Computed values

formula  space group  case  theory  result
rhombohedral BaCu2Ga  R-3m  -  r²SCAN  300 K resistivity of 8-nm-wide square nanowires from r2SCAN, corrected for spin-orbit interaction where applicable 22.8 μΩ cm; electron Drude lifetime τ_D at T = 300 K from r2SCAN, with spin–orbit correction if any 8.1 fs; ρ_ph(77 K) from Ziman's formula (r2SCAN, with any SOC correction) 4.78 μΩ cm; plasma energy ħω_p (r2SCAN) 5.22 eV; (1/ρ)(dρ/dT) of the phonon-limited resistivity at 300 K in r2SCAN with any SOC correction 0.343 % per K; ratio of worst-direction to best-direction resistivity in r2SCAN, after any SOC correction 9.04
Zr4CuP  P4/mcc  -  r²SCAN  300 K resistivity of 8-nm-wide square nanowires from r2SCAN, corrected for spin-orbit interaction where applicable 51.5 μΩ cm; electron Drude lifetime τ_D at T = 300 K from r2SCAN, with spin–orbit correction if any 8.1 fs; ρ_ph(77 K) from Ziman's formula (r2SCAN, with any SOC correction) 10.33 μΩ cm; ω_p (r2SCAN + SOC correction, if any) 3.06 eV; (1/ρ)(dρ/dT) of the phonon-limited resistivity at 300 K in r2SCAN with any SOC correction 0.361 % per K; ratio of worst-direction to best-direction resistivity in r2SCAN, after any SOC correction 2.03
orthorhombic Nb13In3  Amm2  -  r²SCAN  300 K resistivity of 8-nm-wide square nanowires from r2SCAN, corrected for spin-orbit interaction where applicable 81.0 μΩ cm; electron Drude lifetime τ_D at T = 300 K from r2SCAN, with spin–orbit correction if any 5.2 fs; ρ_ph(77 K) from Ziman's formula (r2SCAN, with any SOC correction) 14.31 μΩ cm; ω_p (r2SCAN + SOC correction, if any) 3.32 eV; phonon-limited temperature coefficient of resistivity α (300 K) 0.357 % per K; ratio of worst-direction to best-direction resistivity in r2SCAN, after any SOC correction 1.53
Sc8N5  R-3m  -  r²SCAN  300 K resistivity of 8-nm-wide square nanowires from r2SCAN, corrected for spin-orbit interaction where applicable 36.6 μΩ cm; electron Drude lifetime τ_D at T = 300 K from r2SCAN, with spin–orbit correction if any 15.0 fs; ρ_ph(77 K) from Ziman's formula (r2SCAN, with any SOC correction) 1.99 μΩ cm; ω_p (r2SCAN + SOC correction, if any) 3.06 eV; phonon-limited temperature coefficient of resistivity α (300 K) 0.451 % per K; ratio of worst-direction to best-direction resistivity in r2SCAN, after any SOC correction 9.85
rhombohedral Zr3NbC4  R-3m  -  r²SCAN  300 K resistivity of 8-nm-wide square nanowires from r2SCAN, corrected for spin-orbit interaction where applicable 59.2 μΩ cm; Drude scattering time τ at 300 K 7.35 fs; ρ_ph(77 K) from Ziman's formula (r2SCAN, with any SOC correction) 3.65 μΩ cm; plasma energy ħω_p (r2SCAN) 4.24 eV; (1/ρ)(dρ/dT) of the phonon-limited resistivity at 300 K in r2SCAN with any SOC correction 0.447 % per K; ratio of worst-direction to best-direction resistivity in r2SCAN, after any SOC correction 1.03
cubic Na3Rh4Ga4  I-43m  spin-orbit: if heavy  r²SCAN  300 K resistivity of 8-nm-wide square nanowires from r2SCAN, corrected for spin-orbit interaction where applicable 98.9 μΩ cm
cubic TmRh3C  Pm-3m  -  r²SCAN  300 K resistivity of 8-nm-wide square nanowires from r2SCAN, corrected for spin-orbit interaction where applicable 204.6 μΩ cm; electron Drude lifetime τ_D at T = 300 K from r2SCAN, with spin–orbit correction if any 56.8 fs; ρ_ph(77 K) from Ziman's formula (r2SCAN, with any SOC correction) 4.33 μΩ cm; ω_p (r2SCAN + SOC correction, if any) 1.78 eV; phonon-limited temperature coefficient of resistivity α (300 K) 0.378 % per K; ratio of worst-direction to best-direction resistivity in r2SCAN, after any SOC correction 1.00
ScTi2N3  I4/mmm  -  r²SCAN  300 K resistivity of 8-nm-wide square nanowires from r2SCAN, corrected for spin-orbit interaction where applicable 39.2 μΩ cm; electron Drude lifetime τ_D at T = 300 K from r2SCAN, with spin–orbit correction if any 5.0 fs; ρ_ph(77 K) from Ziman's formula (r2SCAN, with any SOC correction) 2.77 μΩ cm; ω_p (r2SCAN + SOC correction, if any) 5.77 eV; (1/ρ)(dρ/dT) of the phonon-limited resistivity at 300 K in r2SCAN with any SOC correction 0.423 % per K; maximum-to-minimum directional resistivity ratio 1.02
tetragonal Ca2HoZn3  P4/mmm  spin-orbit: if heavy  r²SCAN  300 K resistivity of 8-nm-wide square nanowires from r2SCAN, corrected for spin-orbit interaction where applicable 32.0 μΩ cm
rhombohedral Zn4Al  R-3m  -  r²SCAN  300 K resistivity of 8-nm-wide square nanowires from r2SCAN, corrected for spin-orbit interaction where applicable 10.9 μΩ cm; electron Drude lifetime τ_D at T = 300 K from r2SCAN, with spin–orbit correction if any 8.6 fs; ρ_ph(77 K) from Ziman's formula (r2SCAN, with any SOC correction) 0.98 μΩ cm; ω_p (r2SCAN + SOC correction, if any) 10.38 eV; phonon-limited temperature coefficient of resistivity α (300 K) 0.354 % per K; ratio of worst-direction to best-direction resistivity in r2SCAN, after any SOC correction 1.28
monoclinic NiPdSi2  P21/m  -  r²SCAN  300 K resistivity of 8-nm-wide square nanowires from r2SCAN, corrected for spin-orbit interaction where applicable 23.1 μΩ cm; electron Drude lifetime τ_D at T = 300 K from r2SCAN, with spin–orbit correction if any 11.6 fs; ρ_ph(77 K) from Ziman's formula (r2SCAN, with any SOC correction) 2.16 μΩ cm; ω_p (r2SCAN + SOC correction, if any) 5.19 eV; (1/ρ)(dρ/dT) of the phonon-limited resistivity at 300 K in r2SCAN with any SOC correction 0.377 % per K; ratio of worst-direction to best-direction resistivity in r2SCAN, after any SOC correction 1.14
monoclinic TiV2C3  C2/m  -  r²SCAN  300 K resistivity of 8-nm-wide square nanowires from r2SCAN, corrected for spin-orbit interaction where applicable 45.4 μΩ cm; electron Drude lifetime τ_D at T = 300 K from r2SCAN, with spin–orbit correction if any 6.1 fs; ρ_ph(77 K) from Ziman's formula (r2SCAN, with any SOC correction) 3.28 μΩ cm; ω_p (r2SCAN + SOC correction, if any) 4.55 eV; (1/ρ)(dρ/dT) of the phonon-limited resistivity at 300 K in r2SCAN with any SOC correction 0.443 % per K; ratio of worst-direction to best-direction resistivity in r2SCAN, after any SOC correction 1.34
hexagonal YMgIn  P-62m  -  r²SCAN  300 K resistivity of 8-nm-wide square nanowires from r2SCAN, corrected for spin-orbit interaction where applicable 45.4 μΩ cm; electron Drude lifetime τ_D at T = 300 K from r2SCAN, with spin–orbit correction if any 47.3 fs; ρ_ph(77 K) from Ziman's formula (r2SCAN, with any SOC correction) 6.37 μΩ cm; ω_p (r2SCAN + SOC correction, if any) 1.69 eV; (1/ρ)(dρ/dT) of the phonon-limited resistivity at 300 K in r2SCAN with any SOC correction 0.354 % per K; ratio of worst-direction to best-direction resistivity in r2SCAN, after any SOC correction 2.99
orthorhombic Nb4AlC2  Cmcm  -  r²SCAN  300 K resistivity of 8-nm-wide square nanowires from r2SCAN, corrected for spin-orbit interaction where applicable 36.6 μΩ cm; electron Drude lifetime τ_D at T = 300 K from r2SCAN, with spin–orbit correction if any 10.8 fs; ρ_ph(77 K) from Ziman's formula (r2SCAN, with any SOC correction) 4.36 μΩ cm; ω_p (r2SCAN + SOC correction, if any) 3.38 eV; phonon-limited temperature coefficient of resistivity α (300 K) 0.412 % per K; ratio of worst-direction to best-direction resistivity in r2SCAN, after any SOC correction 2.75
orthorhombic Dy2CuS  Cmcm  -  r²SCAN  300 K resistivity of 8-nm-wide square nanowires from r2SCAN, corrected for spin-orbit interaction where applicable 40.0 μΩ cm; electron Drude lifetime τ_D at T = 300 K from r2SCAN, with spin–orbit correction if any 10.9 fs; ρ_ph(77 K) from Ziman's formula (r2SCAN, with any SOC correction) 7.02 μΩ cm; plasma energy ħω_p (r2SCAN) 3.51 eV; (1/ρ)(dρ/dT) of the phonon-limited resistivity at 300 K in r2SCAN with any SOC correction 0.351 % per K; ratio of worst-direction to best-direction resistivity in r2SCAN, after any SOC correction 4.07
orthorhombic SmPd2Ga  Pnma  -  r²SCAN  300 K resistivity of 8-nm-wide square nanowires from r2SCAN, corrected for spin-orbit interaction where applicable 47.9 μΩ cm; electron Drude lifetime τ_D at T = 300 K from r2SCAN, with spin–orbit correction if any 8.9 fs; ρ_ph(77 K) from Ziman's formula (r2SCAN, with any SOC correction) 10.58 μΩ cm; ω_p (r2SCAN + SOC correction, if any) 3.29 eV; (1/ρ)(dρ/dT) of the phonon-limited resistivity at 300 K in r2SCAN with any SOC correction 0.345 % per K; ratio of worst-direction to best-direction resistivity in r2SCAN, after any SOC correction 1.95
ScZr2N3  I4/mmm  -  r²SCAN  300 K resistivity of 8-nm-wide square nanowires from r2SCAN, corrected for spin-orbit interaction where applicable 22.8 μΩ cm; electron Drude lifetime τ_D at T = 300 K from r2SCAN, with spin–orbit correction if any 7.1 fs; ρ_ph(77 K) from Ziman's formula (r2SCAN, with any SOC correction) 1.03 μΩ cm; ω_p (r2SCAN + SOC correction, if any) 6.97 eV; (1/ρ)(dρ/dT) of the phonon-limited resistivity at 300 K in r2SCAN with any SOC correction 0.450 % per K; maximum-to-minimum directional resistivity ratio 1.32
tetragonal ScRuZn2  I4/mmm  -  r²SCAN  300 K resistivity of 8-nm-wide square nanowires from r2SCAN, corrected for spin-orbit interaction where applicable 24.3 μΩ cm; electron Drude lifetime τ_D at T = 300 K from r2SCAN, with spin–orbit correction if any 12.5 fs; ρ_ph(77 K) from Ziman's formula (r2SCAN, with any SOC correction) 2.58 μΩ cm; ω_p (r2SCAN + SOC correction, if any) 5.08 eV; (1/ρ)(dρ/dT) of the phonon-limited resistivity at 300 K in r2SCAN with any SOC correction 0.359 % per K; ratio of worst-direction to best-direction resistivity in r2SCAN, after any SOC correction 1.42
orthorhombic La2NiN  Cmcm  -  r²SCAN  300 K resistivity of 8-nm-wide square nanowires from r2SCAN, corrected for spin-orbit interaction where applicable 38.9 μΩ cm; electron Drude lifetime τ_D at T = 300 K from r2SCAN, with spin–orbit correction if any 8.2 fs; ρ_ph(77 K) from Ziman's formula (r2SCAN, with any SOC correction) 8.59 μΩ cm; ω_p (r2SCAN + SOC correction, if any) 3.41 eV; (1/ρ)(dρ/dT) of the phonon-limited resistivity at 300 K in r2SCAN with any SOC correction 0.363 % per K; maximum-to-minimum directional resistivity ratio 8.92
tetragonal ScCdIn2  P4/mmm  -  r²SCAN  300 K resistivity of 8-nm-wide square nanowires from r2SCAN, corrected for spin-orbit interaction where applicable 25.8 μΩ cm; electron Drude lifetime τ_D at T = 300 K from r2SCAN, with spin–orbit correction if any 17.9 fs; ρ_ph(77 K) from Ziman's formula (r2SCAN, with any SOC correction) 1.73 μΩ cm; ω_p (r2SCAN + SOC correction, if any) 5.27 eV; (1/ρ)(dρ/dT) of the phonon-limited resistivity at 300 K in r2SCAN with any SOC correction 0.355 % per K; ratio of worst-direction to best-direction resistivity in r2SCAN, after any SOC correction 1.09
D88 Zr5Si3  -  -  r²SCAN  300 K resistivity of 8-nm-wide square nanowires from r2SCAN, corrected for spin-orbit interaction where applicable 33.7 μΩ cm; electron Drude lifetime τ_D at T = 300 K from r2SCAN, with spin–orbit correction if any 16.2 fs; ρ_ph(77 K) from Ziman's formula (r2SCAN, with any SOC correction) 5.11 μΩ cm; ω_p (r2SCAN + SOC correction, if any) 2.80 eV; phonon-limited temperature coefficient of resistivity α (300 K) 0.375 % per K; ratio of worst-direction to best-direction resistivity in r2SCAN, after any SOC correction 2.04
trigonal ZrNb2C3  P-3m1  spin-orbit: if heavy  r²SCAN  300 K resistivity of 8-nm-wide square nanowires from r2SCAN, corrected for spin-orbit interaction where applicable 41.5 μΩ cm
orthorhombic RhAs  Pnma  -  r²SCAN  300 K resistivity of 8-nm-wide square nanowires from r2SCAN, corrected for spin-orbit interaction where applicable 57.6 μΩ cm; electron Drude lifetime τ_D at T = 300 K from r2SCAN, with spin–orbit correction if any 9.0 fs; ρ_ph(77 K) from Ziman's formula (r2SCAN, with any SOC correction) 9.06 μΩ cm; ω_p (r2SCAN + SOC correction, if any) 3.17 eV; (1/ρ)(dρ/dT) of the phonon-limited resistivity at 300 K in r2SCAN with any SOC correction 0.357 % per K; maximum-to-minimum directional resistivity ratio 2.35
trigonal Sc3PdCu8  P3m1  -  r²SCAN  300 K resistivity of 8-nm-wide square nanowires from r2SCAN, corrected for spin-orbit interaction where applicable 47.8 μΩ cm; electron Drude lifetime τ_D at T = 300 K from r2SCAN, with spin–orbit correction if any 12.5 fs; ρ_ph(77 K) from Ziman's formula (r2SCAN, with any SOC correction) 6.03 μΩ cm; ω_p (r2SCAN + SOC correction, if any) 3.13 eV; phonon-limited temperature coefficient of resistivity α (300 K) 0.364 % per K; ratio of worst-direction to best-direction resistivity in r2SCAN, after any SOC correction 1.57